Simulation summary

elementary step NH₂* + O* → NH* + OH* on C49-phase TiSi₂(021) with Si termination (axis order a < c < b) / rev-vdW-DF2 (remark: this method missed its lab check) / transition-state energy relative to the separately adsorbed reactants: 0.82 eV
reaction Ru(CH2CHCH2)2(cod)* + O* → Ru(CH2CHCH2)(CH2CHCH)(cod)* + OH* on Ru(0001), cod: 1,5-cyclooctadiene / optB88-vdW//rev-vdW-DF2 (remark: the same calculation in rev-vdW-DF2 missed its lab check; a lower path, on which other bonds change too, may exist) / transition-state energy relative to the separately adsorbed reactants: 1.35 eV
reaction MoF₂* + H* → MoF* + HF* on the Mo(111) surface / optB88-vdW//rev-vdW-DF2 (remark: the same calculation in rev-vdW-DF2 missed its lab check) / transition-state energy relative to the separately adsorbed reactants: 1.77 eV
reaction TiBr* + H* → Ti* + HBr* on Al-terminated γ-TiAl(110) / rev-vdW-DF2 (remark: this method missed its lab check; only an estimate, as no saddle converged) / transition-state energy relative to the separately adsorbed reactants: 2.58 eV
the reaction Cu(hfac)* + O* → Cu* + CF3C(O)2CHC(CF3)O* on Cu(111), hfac: hexafluoroacetylacetonate / RPBE//rev-vdW-DF2 (remark: the saddle is only one stage's, and another may be higher; DFT didn't follow the whole path) / transition-state energy relative to the separately adsorbed reactants: 1.45 eV
elementary step MoO(OH)Br₂(ads) + H(ads) → MoOBr₂(ads) + H₂O(ads) on tetragonal MoSi₂(112) with Si termination / RPBE//rev-vdW-DF2 (remark: the surface itself rearranges; only an estimate, as no saddle converged; further bonds break past the saddle) / transition-state energy relative to the separately adsorbed reactants: 0.96 eV
the reaction acac* + H2O2* → Hacac* + OOH* on Ir(111), Hacac: acetylacetone (enol), acac: acetylacetonate / optB88-vdW//rev-vdW-DF2 (remark: the same calculation in rev-vdW-DF2 missed its lab check; a lower minimum lies just before the saddle; the top lies below the separated reactants or products) / transition-state energy relative to the separately adsorbed reactants: -0.10 eV
the reaction Ni(tmeda)Cl2* + AlH2* → Ni(tmeda)Cl* + AlH2Cl* on Al/Ni-terminated NiAl(110), tmeda: tetramethylethylenediamine / RPBE//rev-vdW-DF2 (remark: the saddle is only one stage's, and another may be higher; DFT didn't follow the whole path) / transition-state energy relative to the separately adsorbed reactants: 0.16 eV